Simulation summary

MoAlGe (space group Fdd2, No. 43) | r2SCAN | net spin moment: 0.0 μB/atom
Nb5V3S20 (space group Cm), (10-1) surface | r²SCAN+rVV10 | surface energy per unit area: 0.3 J m-2
RhAsSe (space group P2₁3, No. 198), neutral Se monovacancy | r²SCAN+rVV10 | change in total cell magnetization due to one vacancy: 0.00 Bohr magnetons
GdMg (space group P4/mmm, No. 123), (1 0 1) facet | r2SCAN | adsorption energy of the undissociated CH₄ molecule with the r²SCAN meta-GGA: -0.18 eV
BiIn₂₈Ga₃O₄₈ (space group P1̄, No. 2), treated as non-magnetic | r2SCAN | ρ: 7.09 g/cc | energy of cohesion: 4.51 eV atom⁻¹
ScInN₂ (space group Pna2₁, No. 33) | DD-r²SCANH with spin-orbit coupling | lowest direct band-to-band transition energy minus band gap in DD-r2SCANH: 0.28 eV
orthorhombic Y₃Ge₅ | r2SCAN | bulk modulus B0: 78 GPa
LiV2O5 (space group Pmn21), (010) surface | r²SCAN+U | ionization energy: 6.2 eV
Ba3Zr2O7 (space group I4/mmm), no spin | r²SCAN+rVV10 | cell volume per atom: 16 Å³/atom
AgAuTe4 (space group P2/c), (010) surface | RPBE (remark: relaxed again to a volume 9% larger than its try's) | RPBE Ead(OH): 1.21 eV | RPBE Ead(OOH): 4.52 eV | RPBE adsorption energy difference (OH minus OOH): -3.312 eV
Sc4S5 (space group I4/m) | r2SCAN | ρ: 3.24 g/cc | energy of cohesion: 5.63 eV atom⁻¹ | density of states at the Fermi energy: 0.374 per eV per atom
hexagonal Li2O2 (space group P63/mmc), neutral Li vacancy | r2SCAN | change in total cell magnetization due to one vacancy: 1 Bohr magnetons
Ca₃SiO₄Cl₂ (space group P2₁/c, No. 14), (0 1 0) facet | r2SCAN | surface energy per unit area: 0.6 J m-2
Sc₂BiTe (space group P6₃/mmc, No. 194) | r2SCAN | cell volume per atom: 26 Å³/atom
lithium bismuthate (space group Pccn, No. 56) | HSE06 | calculated direct band gap: 1.70 eV | calculated Eg (with SOC): 1.74 eV | ρ: 7.53 g/cc | signed distance to the hull of all other phases (positive above): 21 meV/atom [measured: optical gap 1.8 eV (diffuse reflectance)]
NaGeTaO₅ (space group C2/c, No. 15) | r2SCAN | ΔEf: -2.5 eV atom⁻¹
Rb16K7NaRh8Cl48 (space group P-3m1) | HSEsol | calculated VBM–CBM gap: 3.6 eV
Pb₂Lu₂O₇ (space group Fd3̄m, No. 227), (2 1 0) facet | r2SCAN (remark: may be polar) | surface energy per unit area: 1.2 J m-2
L12 Pd₃Pb | PBEsol | bulk modulus B0: 160 GPa
LaAuAl₃ (space group I4mm, No. 107) | r2SCAN | bulk modulus B0: 92 GPa
Sc₄SbS₃ (space group C2/m, No. 12) | r²SCAN+rVV10 | cell volume per atom: 19 Å³/atom
MgHgSe2 (space group P-4m2) | r²SCAN+rVV10 | modulus of rigidity: 14 GPa | elastic modulus: 40 GPa
Hf₂V₂C₃ (space group C2/m, No. 12), neutral C monovacancy, μ_C at the C-rich limit | r2SCAN | E_f: 2.3 eV
Al2SbP (space group I-42d) | r2SCAN | calculated direct band gap: 1.52 eV
InMo6Se4S4 (space group P1), (100) surface | r2SCAN | surface energy per unit area: 0.4 J m-2
Ce3MgIr8 (space group R3m) | r2SCAN | cell volume per atom: 18 Å³/atom
Zr₃CdO (space group Cmcm, No. 63) | r2SCAN | ρ: 7.33 g/cc | signed distance to the hull of all other phases (positive above): 29 meV/atom | energy of cohesion: 5.42 eV atom⁻¹ | density of states at the Fermi energy: 0.55 per eV per atom
breithauptite (NiSb) (space group P63/mmc) | r2SCAN | ΔEf: -0.3 eV atom⁻¹ [measured: formation enthalpy -68 kJ/mol, or -0.35 eV/atom]
Ti2IrZn (space group Fm-3m), no spin | r2SCAN | cell volume per atom: 15 Å³/atom
Bi7Ge8TaTe20 (space group Cm) | r²SCAN+rVV10 | largest atomic magnetic moment: 1.05 Bohr magnetons | Js: 0.02 T | energy advantage of parallel spin alignment over the best alternative arrangement: 1 meV per magnetic atom
In₃GaAl₈P₁₂ (space group P1, No. 1) | a fit to the RPA's screening (on r²SCAN's bands) | reciprocal screening length: 1.20 Å⁻¹
LaRhGe₃ (space group I4mm, No. 107) | PBEsol | bulk modulus B0: 109 GPa